Relaxed structures from a DFT study of atomic H adsorbed on Ir(111) precovered with 5.0 CH3C per nm²

They can include metastable forms and reference structures, such as a clean host or a free molecule. Learned potentials proposed many of the starting structures, and made any amorphous part.

A slab (C16H25Ir150), relaxed in rev-vdW-DF2 with the first 100 atoms held:
191
Lattice="13.643 0 0 -6.8215 11.8152 0 0 0 27.5" pbc="T T F"
Ir 1.364 0.788 6
Ir 4.093 0.788 6
Ir 6.821 0.788 6
Ir 9.55 0.788 6
Ir 12.279 0.788 6
Ir 0 3.151 6
Ir 2.729 3.151 6
Ir 5.457 3.151 6
Ir 8.186 3.151 6
Ir 10.914 3.151 6
Ir -1.364 5.514 6
Ir 1.364 5.514 6
Ir 4.093 5.514 6
Ir 6.822 5.514 6
Ir 9.55 5.514 6
Ir -2.729 7.877 6
Ir 0 7.877 6
Ir 2.729 7.877 6
Ir 5.457 7.877 6
Ir 8.186 7.877 6
Ir -4.093 10.24 6
Ir -1.364 10.24 6
Ir 1.364 10.24 6
Ir 4.093 10.24 6
Ir 6.822 10.24 6
Ir 0 0 8.228
Ir 2.729 0 8.228
Ir 5.457 0 8.228
Ir 8.186 0 8.228
Ir 10.914 0 8.228
Ir -1.364 2.363 8.228
Ir 1.364 2.363 8.228
Ir 4.093 2.363 8.228
Ir 6.822 2.363 8.228
Ir 9.55 2.363 8.228
Ir -2.729 4.726 8.228
Ir 0 4.726 8.228
Ir 2.729 4.726 8.228
Ir 5.457 4.726 8.228
Ir 8.186 4.726 8.228
Ir -4.093 7.089 8.228
Ir -1.364 7.089 8.228
Ir 1.364 7.089 8.228
Ir 4.093 7.089 8.228
Ir 6.821 7.089 8.228
Ir -5.457 9.452 8.228
Ir -2.729 9.452 8.228
Ir 0 9.452 8.228
Ir 2.729 9.452 8.228
Ir 5.457 9.452 8.228
Ir 0 1.575 10.456
Ir 2.729 1.575 10.456
Ir 5.457 1.575 10.456
Ir 8.186 1.575 10.456
Ir 10.914 1.575 10.456
Ir -1.364 3.938 10.456
Ir 1.364 3.938 10.456
Ir 4.093 3.938 10.456
Ir 6.822 3.938 10.456
Ir 9.55 3.938 10.456
Ir -2.729 6.301 10.456
Ir 0 6.301 10.456
Ir 2.729 6.301 10.456
Ir 5.457 6.301 10.456
Ir 8.186 6.301 10.456
Ir -4.093 8.665 10.456
Ir -1.364 8.665 10.456
Ir 1.364 8.665 10.456
Ir 4.093 8.665 10.456
Ir 6.821 8.665 10.456
Ir -5.457 11.027 10.456
Ir -2.729 11.027 10.456
Ir 0 11.027 10.456
Ir 2.729 11.027 10.456
Ir 5.457 11.027 10.456
Ir 1.364 0.788 12.684
Ir 4.093 0.788 12.684
Ir 6.821 0.788 12.684
Ir 9.55 0.788 12.684
Ir 12.279 0.788 12.684
Ir 0 3.151 12.684
Ir 2.729 3.151 12.684
Ir 5.457 3.151 12.684
Ir 8.186 3.151 12.684
Ir 10.914 3.151 12.684
Ir -1.364 5.514 12.684
Ir 1.364 5.514 12.684
Ir 4.093 5.514 12.684
Ir 6.822 5.514 12.684
Ir 9.55 5.514 12.684
Ir -2.729 7.877 12.684
Ir 0 7.877 12.684
Ir 2.729 7.877 12.684
Ir 5.457 7.877 12.684
Ir 8.186 7.877 12.684
Ir -4.093 10.24 12.684
Ir -1.364 10.24 12.684
Ir 1.364 10.24 12.684
Ir 4.093 10.24 12.684
Ir 6.822 10.24 12.684
Ir 0.003 0.001 14.923
Ir 2.728 0 14.925
Ir 5.453 0.001 14.89
Ir 8.182 0.003 14.879
Ir 10.92 0.009 14.889
Ir 1.364 2.36 14.923
Ir 4.099 2.365 14.877
Ir 6.821 2.36 14.906
Ir 9.547 2.359 14.914
Ir 12.27 2.368 14.874
Ir -2.727 4.73 14.914
Ir -0.005 4.716 14.889
Ir 2.735 4.716 14.885
Ir 5.454 4.724 14.911
Ir 8.185 4.726 14.872
Ir -4.091 7.091 14.906
Ir -1.369 7.091 14.879
Ir 1.362 7.103 14.898
Ir 4.099 7.086 14.875
Ir 6.821 7.093 14.911
Ir 0.005 9.449 14.915
Ir 2.715 9.447 14.898
Ir 8.187 9.446 14.877
Ir -2.732 9.455 14.89
Ir 5.469 9.451 14.885
Ir 10.919 1.577 17.146
Ir -1.364 3.933 17.146
Ir 4.089 3.931 17.146
Ir 6.814 3.937 17.149
Ir 1.365 4.01 17.075
Ir 8.183 6.308 17.149
Ir 1.394 8.647 17.054
Ir 6.826 8.671 17.147
Ir -2.689 11.005 17.061
Ir 5.396 10.991 17.075
Ir 5.451 1.579 17.151
Ir 8.182 1.565 17.151
Ir 9.559 3.933 17.156
Ir -2.722 6.31 17.152
Ir 0.043 6.271 17.172
Ir 2.69 6.273 17.161
Ir 5.458 6.301 17.156
Ir -4.099 8.668 17.151
Ir -1.38 8.685 17.22
Ir 4.098 8.712 17.161
Ir -0.026 11.031 17.22
Ir 2.776 11.005 17.172
Ir 0.015 1.566 17.269
Ir 2.71 1.568 17.277
Ir -5.46 11.048 17.277
C 8.189 4.724 18.413
C -1.339 7.052 18.431
C 4.073 7.1 18.396
H -0.685 9.845 18.406
C 1.41 11.812 18.431
C 4.158 2.401 18.466
C 12.217 2.398 18.462
C 8.186 9.377 18.466
C 1.358 0.791 18.589
C 8.275 0.019 19.923
C 4.311 2.488 19.947
C 12.064 2.486 19.942
C 8.184 4.727 19.906
C -1.337 7.004 19.923
C 4.07 7.101 19.89
C 8.187 9.201 19.947
C 1.358 0.792 20.074
H 5.24 3.027 20.194
H 11.133 3.023 20.189
H 8.183 8.127 20.194
H 7.388 0.541 20.322
H 9.18 0.542 20.272
H 8.186 3.693 20.291
H 7.284 5.241 20.286
H 9.077 5.248 20.292
H -1.34 5.958 20.272
H 4.07 6.067 20.272
H -2.23 7.514 20.321
H -0.439 7.504 20.324
H 3.173 7.616 20.273
H 4.964 7.621 20.273
H 1.467 10.807 20.324
H 4.365 1.481 20.395
H 12.015 1.48 20.392
H -0.733 3.032 20.393
H 3.464 3.031 20.398
H -4.558 9.657 20.396
H 7.293 9.665 20.397
H 0.465 0.277 20.464
H 2.25 0.275 20.464
H 1.359 1.822 20.465

A slab (C16H25Ir150), relaxed in rev-vdW-DF2 with the first 100 atoms held:
191
Lattice="13.643 0 0 -6.8215 11.8152 0 0 0 27.5" pbc="T T F"
Ir 1.364 0.788 6
Ir 4.093 0.788 6
Ir 6.821 0.788 6
Ir 9.55 0.788 6
Ir 12.279 0.788 6
Ir 0 3.151 6
Ir 2.729 3.151 6
Ir 5.457 3.151 6
Ir 8.186 3.151 6
Ir 10.914 3.151 6
Ir -1.364 5.514 6
Ir 1.364 5.514 6
Ir 4.093 5.514 6
Ir 6.822 5.514 6
Ir 9.55 5.514 6
Ir -2.729 7.877 6
Ir 0 7.877 6
Ir 2.729 7.877 6
Ir 5.457 7.877 6
Ir 8.186 7.877 6
Ir -4.093 10.24 6
Ir -1.364 10.24 6
Ir 1.364 10.24 6
Ir 4.093 10.24 6
Ir 6.822 10.24 6
Ir 0 0 8.228
Ir 2.729 0 8.228
Ir 5.457 0 8.228
Ir 8.186 0 8.228
Ir 10.914 0 8.228
Ir -1.364 2.363 8.228
Ir 1.364 2.363 8.228
Ir 4.093 2.363 8.228
Ir 6.822 2.363 8.228
Ir 9.55 2.363 8.228
Ir -2.729 4.726 8.228
Ir 0 4.726 8.228
Ir 2.729 4.726 8.228
Ir 5.457 4.726 8.228
Ir 8.186 4.726 8.228
Ir -4.093 7.089 8.228
Ir -1.364 7.089 8.228
Ir 1.364 7.089 8.228
Ir 4.093 7.089 8.228
Ir 6.821 7.089 8.228
Ir -5.457 9.452 8.228
Ir -2.729 9.452 8.228
Ir 0 9.452 8.228
Ir 2.729 9.452 8.228
Ir 5.457 9.452 8.228
Ir 0 1.575 10.456
Ir 2.729 1.575 10.456
Ir 5.457 1.575 10.456
Ir 8.186 1.575 10.456
Ir 10.914 1.575 10.456
Ir -1.364 3.938 10.456
Ir 1.364 3.938 10.456
Ir 4.093 3.938 10.456
Ir 6.822 3.938 10.456
Ir 9.55 3.938 10.456
Ir -2.729 6.301 10.456
Ir 0 6.301 10.456
Ir 2.729 6.301 10.456
Ir 5.457 6.301 10.456
Ir 8.186 6.301 10.456
Ir -4.093 8.665 10.456
Ir -1.364 8.665 10.456
Ir 1.364 8.665 10.456
Ir 4.093 8.665 10.456
Ir 6.821 8.665 10.456
Ir -5.457 11.027 10.456
Ir -2.729 11.027 10.456
Ir 0 11.027 10.456
Ir 2.729 11.027 10.456
Ir 5.457 11.027 10.456
Ir 1.364 0.788 12.684
Ir 4.093 0.788 12.684
Ir 6.821 0.788 12.684
Ir 9.55 0.788 12.684
Ir 12.279 0.788 12.684
Ir 0 3.151 12.684
Ir 2.729 3.151 12.684
Ir 5.457 3.151 12.684
Ir 8.186 3.151 12.684
Ir 10.914 3.151 12.684
Ir -1.364 5.514 12.684
Ir 1.364 5.514 12.684
Ir 4.093 5.514 12.684
Ir 6.822 5.514 12.684
Ir 9.55 5.514 12.684
Ir -2.729 7.877 12.684
Ir 0 7.877 12.684
Ir 2.729 7.877 12.684
Ir 5.457 7.877 12.684
Ir 8.186 7.877 12.684
Ir -4.093 10.24 12.684
Ir -1.364 10.24 12.684
Ir 1.364 10.24 12.684
Ir 4.093 10.24 12.684
Ir 6.822 10.24 12.684
Ir 2.73 0.003 14.925
Ir 8.183 -0.001 14.913
Ir 13.636 0.002 14.873
Ir 1.374 2.341 14.872
Ir 4.1 2.353 14.891
Ir 6.819 2.363 14.907
Ir 9.543 2.366 14.878
Ir 12.275 2.362 14.899
Ir -2.715 4.721 14.904
Ir 0.001 4.729 14.903
Ir 2.729 4.734 14.909
Ir 5.457 4.729 14.878
Ir 8.18 4.738 14.91
Ir -4.082 7.085 14.885
Ir -1.373 7.098 14.879
Ir 1.368 7.094 14.92
Ir 4.086 7.086 14.886
Ir 6.831 7.079 14.908
Ir -2.727 9.449 14.923
Ir -5.457 9.455 14.911
Ir -0.003 9.451 14.894
Ir 2.726 9.453 14.875
Ir 5.461 9.454 14.901
Ir -1.357 11.814 14.872
Ir 4.093 11.809 14.905
Ir 5.451 1.57 17.146
Ir 8.181 1.587 17.149
Ir 2.72 1.668 17.068
Ir -1.368 3.908 17.072
Ir 6.824 3.94 17.142
Ir 8.227 6.333 17.149
Ir 5.437 6.35 17.147
Ir 6.775 8.625 17.08
Ir 2.736 11.04 17.148
Ir 5.469 11.048 17.142
Ir -0.005 1.63 17.152
Ir 10.92 1.572 17.152
Ir 1.359 3.929 17.182
Ir 4.092 3.903 17.168
Ir 9.546 3.996 17.164
Ir -2.751 6.294 17.152
Ir 2.696 6.287 17.182
Ir -1.329 8.631 17.154
Ir 4.135 8.641 17.167
Ir -4.136 8.704 17.182
Ir 1.359 8.708 17.154
Ir -0.013 11.025 17.151
Ir 0.009 6.284 17.254
Ir -5.443 11.04 17.26
Ir -2.747 11.022 17.262
C 13.591 0.069 18.448
C 9.556 2.39 18.403
C 5.458 4.75 18.395
C 2.754 9.455 18.41
C 5.512 0.039 18.462
C 1.398 5.467 18.502
C -1.427 7.087 18.459
C -4.106 10.195 18.543
H 8.253 6.381 18.753
C 5.635 0.116 19.946
C 13.462 0.153 19.931
C 9.556 2.391 19.896
C 5.499 4.767 19.887
C -1.53 7.1 19.946
C 2.758 9.467 19.903
C 1.47 5.38 19.987
C -4.115 10.097 20.027
H 6.551 0.666 20.219
H 12.538 0.692 20.198
H 6.434 5.239 20.234
H 9.544 1.356 20.279
H 8.669 2.922 20.28
H 10.458 2.898 20.28
H 5.452 3.739 20.284
H 2.375 4.831 20.294
H 4.651 5.343 20.292
H -1.494 6.072 20.344
H -2.486 7.549 20.26
H 2.781 8.436 20.296
H 1.854 9.971 20.285
H 3.646 10.001 20.28
H 4.769 0.642 20.383
H 0.674 0.697 20.366
H 0.595 4.839 20.386
H 1.496 6.385 20.441
H -0.701 7.678 20.39
H -4.982 9.507 20.368
H -3.199 9.606 20.39
H -1.131 10.921 20.387
H 6.599 10.96 20.375
H -4.17 11.098 20.488

A slab (C16H25Ir150), relaxed in rev-vdW-DF2 with the first 100 atoms held:
191
Lattice="13.643 0 0 -6.8215 11.8152 0 0 0 27.5" pbc="T T F"
Ir 1.364 0.788 6
Ir 4.093 0.788 6
Ir 6.821 0.788 6
Ir 9.55 0.788 6
Ir 12.279 0.788 6
Ir 0 3.151 6
Ir 2.729 3.151 6
Ir 5.457 3.151 6
Ir 8.186 3.151 6
Ir 10.914 3.151 6
Ir -1.364 5.514 6
Ir 1.364 5.514 6
Ir 4.093 5.514 6
Ir 6.822 5.514 6
Ir 9.55 5.514 6
Ir -2.729 7.877 6
Ir 0 7.877 6
Ir 2.729 7.877 6
Ir 5.457 7.877 6
Ir 8.186 7.877 6
Ir -4.093 10.24 6
Ir -1.364 10.24 6
Ir 1.364 10.24 6
Ir 4.093 10.24 6
Ir 6.822 10.24 6
Ir 0 0 8.228
Ir 2.729 0 8.228
Ir 5.457 0 8.228
Ir 8.186 0 8.228
Ir 10.914 0 8.228
Ir -1.364 2.363 8.228
Ir 1.364 2.363 8.228
Ir 4.093 2.363 8.228
Ir 6.822 2.363 8.228
Ir 9.55 2.363 8.228
Ir -2.729 4.726 8.228
Ir 0 4.726 8.228
Ir 2.729 4.726 8.228
Ir 5.457 4.726 8.228
Ir 8.186 4.726 8.228
Ir -4.093 7.089 8.228
Ir -1.364 7.089 8.228
Ir 1.364 7.089 8.228
Ir 4.093 7.089 8.228
Ir 6.821 7.089 8.228
Ir -5.457 9.452 8.228
Ir -2.729 9.452 8.228
Ir 0 9.452 8.228
Ir 2.729 9.452 8.228
Ir 5.457 9.452 8.228
Ir 0 1.575 10.456
Ir 2.729 1.575 10.456
Ir 5.457 1.575 10.456
Ir 8.186 1.575 10.456
Ir 10.914 1.575 10.456
Ir -1.364 3.938 10.456
Ir 1.364 3.938 10.456
Ir 4.093 3.938 10.456
Ir 6.822 3.938 10.456
Ir 9.55 3.938 10.456
Ir -2.729 6.301 10.456
Ir 0 6.301 10.456
Ir 2.729 6.301 10.456
Ir 5.457 6.301 10.456
Ir 8.186 6.301 10.456
Ir -4.093 8.665 10.456
Ir -1.364 8.665 10.456
Ir 1.364 8.665 10.456
Ir 4.093 8.665 10.456
Ir 6.821 8.665 10.456
Ir -5.457 11.027 10.456
Ir -2.729 11.027 10.456
Ir 0 11.027 10.456
Ir 2.729 11.027 10.456
Ir 5.457 11.027 10.456
Ir 1.364 0.788 12.684
Ir 4.093 0.788 12.684
Ir 6.821 0.788 12.684
Ir 9.55 0.788 12.684
Ir 12.279 0.788 12.684
Ir 0 3.151 12.684
Ir 2.729 3.151 12.684
Ir 5.457 3.151 12.684
Ir 8.186 3.151 12.684
Ir 10.914 3.151 12.684
Ir -1.364 5.514 12.684
Ir 1.364 5.514 12.684
Ir 4.093 5.514 12.684
Ir 6.822 5.514 12.684
Ir 9.55 5.514 12.684
Ir -2.729 7.877 12.684
Ir 0 7.877 12.684
Ir 2.729 7.877 12.684
Ir 5.457 7.877 12.684
Ir 8.186 7.877 12.684
Ir -4.093 10.24 12.684
Ir -1.364 10.24 12.684
Ir 1.364 10.24 12.684
Ir 4.093 10.24 12.684
Ir 6.822 10.24 12.684
Ir 2.723 0.01 14.892
Ir 5.46 -0.001 14.88
Ir 8.18 0.006 14.912
Ir -1.362 2.381 14.884
Ir 1.361 2.368 14.876
Ir 4.097 2.366 14.909
Ir 6.811 2.36 14.88
Ir 9.557 2.368 14.911
Ir 0 4.725 14.904
Ir 2.728 4.725 14.906
Ir 5.458 4.726 14.875
Ir 8.187 4.748 14.92
Ir 10.914 4.721 14.879
Ir -4.092 7.086 14.917
Ir -1.361 7.089 14.919
Ir 1.363 7.09 14.879
Ir 4.093 7.094 14.907
Ir 6.816 7.083 14.909
Ir -2.721 9.449 14.909
Ir -0.004 9.447 14.886
Ir 2.737 9.44 14.884
Ir 5.456 9.449 14.885
Ir 8.175 9.466 14.872
Ir -6.808 11.81 14.905
Ir 4.088 11.811 14.905
Ir 5.468 1.575 17.135
Ir -1.372 3.94 17.14
Ir 1.36 3.944 17.148
Ir 4.088 3.931 17.148
Ir 5.445 6.301 17.145
Ir 8.155 6.313 17.145
Ir 1.367 8.727 17.147
Ir 4.101 8.672 17.14
Ir -5.411 10.993 17.06
Ir 10.941 1.521 17.182
Ir -0.06 1.556 17.158
Ir 2.731 1.569 17.156
Ir 8.211 1.605 17.189
Ir 6.882 3.881 17.156
Ir 9.534 3.952 17.166
Ir -2.712 6.319 17.244
Ir 0.033 6.288 17.153
Ir 2.749 6.302 17.152
Ir -1.388 8.645 17.188
Ir 6.878 8.637 17.153
Ir -4.101 8.678 17.18
Ir 0.004 10.98 17.167
Ir 2.692 11.03 17.181
Ir -2.769 11.052 17.165
Ir 5.493 11.055 17.175
C 1.344 2.35 18.398
C 5.488 4.699 18.39
C 1.388 7.119 18.401
C 5.499 9.447 18.394
C -1.362 11.808 18.405
C 9.548 0.786 18.469
C 10.912 4.673 18.452
C -2.754 7.935 18.497
H 8.147 6.313 18.75
C 5.46 0.035 19.897
C 1.345 2.358 19.891
C 10.946 4.567 19.937
C 5.492 4.703 19.882
C 1.404 7.132 19.894
C 5.509 9.409 19.887
C 9.547 0.767 19.96
C -2.804 8.026 19.983
H 11.007 3.51 20.242
H 5.546 8.365 20.241
H 8.724 0.136 20.336
H 10.499 0.362 20.343
H 4.526 0.491 20.268
H 6.311 0.634 20.262
H 1.341 1.326 20.28
H 0.45 2.879 20.272
H 2.243 2.876 20.269
H 5.491 3.669 20.268
H -1.815 5.094 20.341
H 4.598 5.224 20.265
H 6.391 5.218 20.26
H 1.382 6.1 20.285
H 2.316 7.631 20.263
H 0.528 7.678 20.284
H -2.852 9.081 20.298
H 4.598 9.883 20.289
H 6.391 9.943 20.279
H -1.275 10.832 20.314
H 9.414 1.785 20.361
H 10.037 5.009 20.381
H -3.701 7.515 20.369
H -1.913 7.563 20.439

A slab (C16H25Ir150), relaxed in rev-vdW-DF2 with the first 100 atoms held:
191
Lattice="13.643 0 0 -6.8215 11.8152 0 0 0 27.5" pbc="T T F"
Ir 1.364 0.788 6
Ir 4.093 0.788 6
Ir 6.821 0.788 6
Ir 9.55 0.788 6
Ir 12.279 0.788 6
Ir 0 3.151 6
Ir 2.729 3.151 6
Ir 5.457 3.151 6
Ir 8.186 3.151 6
Ir 10.914 3.151 6
Ir -1.364 5.514 6
Ir 1.364 5.514 6
Ir 4.093 5.514 6
Ir 6.822 5.514 6
Ir 9.55 5.514 6
Ir -2.729 7.877 6
Ir 0 7.877 6
Ir 2.729 7.877 6
Ir 5.457 7.877 6
Ir 8.186 7.877 6
Ir -4.093 10.24 6
Ir -1.364 10.24 6
Ir 1.364 10.24 6
Ir 4.093 10.24 6
Ir 6.822 10.24 6
Ir 0 0 8.228
Ir 2.729 0 8.228
Ir 5.457 0 8.228
Ir 8.186 0 8.228
Ir 10.914 0 8.228
Ir -1.364 2.363 8.228
Ir 1.364 2.363 8.228
Ir 4.093 2.363 8.228
Ir 6.822 2.363 8.228
Ir 9.55 2.363 8.228
Ir -2.729 4.726 8.228
Ir 0 4.726 8.228
Ir 2.729 4.726 8.228
Ir 5.457 4.726 8.228
Ir 8.186 4.726 8.228
Ir -4.093 7.089 8.228
Ir -1.364 7.089 8.228
Ir 1.364 7.089 8.228
Ir 4.093 7.089 8.228
Ir 6.821 7.089 8.228
Ir -5.457 9.452 8.228
Ir -2.729 9.452 8.228
Ir 0 9.452 8.228
Ir 2.729 9.452 8.228
Ir 5.457 9.452 8.228
Ir 0 1.575 10.456
Ir 2.729 1.575 10.456
Ir 5.457 1.575 10.456
Ir 8.186 1.575 10.456
Ir 10.914 1.575 10.456
Ir -1.364 3.938 10.456
Ir 1.364 3.938 10.456
Ir 4.093 3.938 10.456
Ir 6.822 3.938 10.456
Ir 9.55 3.938 10.456
Ir -2.729 6.301 10.456
Ir 0 6.301 10.456
Ir 2.729 6.301 10.456
Ir 5.457 6.301 10.456
Ir 8.186 6.301 10.456
Ir -4.093 8.665 10.456
Ir -1.364 8.665 10.456
Ir 1.364 8.665 10.456
Ir 4.093 8.665 10.456
Ir 6.821 8.665 10.456
Ir -5.457 11.027 10.456
Ir -2.729 11.027 10.456
Ir 0 11.027 10.456
Ir 2.729 11.027 10.456
Ir 5.457 11.027 10.456
Ir 1.364 0.788 12.684
Ir 4.093 0.788 12.684
Ir 6.821 0.788 12.684
Ir 9.55 0.788 12.684
Ir 12.279 0.788 12.684
Ir 0 3.151 12.684
Ir 2.729 3.151 12.684
Ir 5.457 3.151 12.684
Ir 8.186 3.151 12.684
Ir 10.914 3.151 12.684
Ir -1.364 5.514 12.684
Ir 1.364 5.514 12.684
Ir 4.093 5.514 12.684
Ir 6.822 5.514 12.684
Ir 9.55 5.514 12.684
Ir -2.729 7.877 12.684
Ir 0 7.877 12.684
Ir 2.729 7.877 12.684
Ir 5.457 7.877 12.684
Ir 8.186 7.877 12.684
Ir -4.093 10.24 12.684
Ir -1.364 10.24 12.684
Ir 1.364 10.24 12.684
Ir 4.093 10.24 12.684
Ir 6.822 10.24 12.684
Ir -0.003 0.008 14.891
Ir 2.731 0.001 14.879
Ir 5.455 0.003 14.898
Ir -1.365 2.369 14.882
Ir 1.37 2.367 14.908
Ir 4.092 2.362 14.901
Ir 6.821 2.369 14.881
Ir 9.549 2.371 14.881
Ir -2.728 4.727 14.918
Ir 0.002 4.726 14.904
Ir 2.728 4.727 14.872
Ir 5.458 4.727 14.902
Ir 8.185 4.723 14.917
Ir -4.089 7.091 14.918
Ir -1.357 7.09 14.878
Ir 1.363 7.087 14.906
Ir 4.093 7.082 14.91
Ir 6.813 7.087 14.872
Ir -5.442 9.442 14.895
Ir -2.735 9.444 14.91
Ir -0.001 9.446 14.9
Ir 2.727 9.448 14.881
Ir 5.451 9.45 14.894
Ir 1.35 11.812 14.907
Ir 4.106 11.811 14.903
Ir 5.449 1.575 17.147
Ir -0.017 6.311 17.147
Ir 5.472 6.31 17.143
Ir -4.118 8.688 17.056
Ir 1.372 8.662 17.148
Ir -0.004 11.028 17.059
Ir 5.494 11.009 17.069
Ir 0.013 1.564 17.151
Ir 2.73 1.562 17.15
Ir 8.24 1.558 17.16
Ir 10.87 1.562 17.157
Ir -1.33 3.921 17.156
Ir 1.358 3.939 17.151
Ir 4.104 3.931 17.158
Ir 6.789 3.924 17.158
Ir 9.55 3.977 17.179
Ir 2.725 6.312 17.153
Ir -1.352 8.683 17.212
Ir 4.101 8.662 17.153
Ir 6.811 8.706 17.164
Ir -5.506 11.012 17.167
Ir -2.698 11.022 17.223
Ir 2.731 11.083 17.169
Ir -2.743 6.296 17.268
Ir 8.198 6.298 17.261
C 6.838 2.332 18.407
C 12.271 2.331 18.408
C 2.733 4.725 18.412
C 2.737 9.477 18.406
H -2.006 9.88 18.405
C -4.131 11.81 18.431
C 9.543 5.464 18.546
C -1.304 7.098 18.485
C 6.771 7.144 18.456
C 2.647 0.022 19.923
C 6.813 2.298 19.899
C 12.295 2.3 19.9
C 2.733 4.723 19.905
C 6.643 7.215 19.939
C 2.737 9.459 19.898
C 9.536 5.368 20.03
C -1.174 7.126 19.969
H 5.72 7.751 20.213
H 3.54 0.531 20.322
H 1.748 0.556 20.271
H 6.747 1.257 20.256
H 12.358 1.259 20.259
H 7.733 2.744 20.313
H 11.377 2.75 20.312
H -0.475 2.859 20.281
H 5.942 2.858 20.281
H 2.73 3.688 20.287
H 1.838 5.242 20.289
H 3.63 5.238 20.29
H -0.251 7.658 20.255
H 2.742 8.419 20.268
H 1.84 9.968 20.289
H 3.629 9.977 20.289
H -4.201 10.81 20.325
H 8.639 4.83 20.378
H 10.425 4.825 20.389
H -1.127 6.102 20.376
H 6.602 6.202 20.375
H -2.03 7.649 20.429
H 7.499 7.754 20.38
H 9.535 6.369 20.491
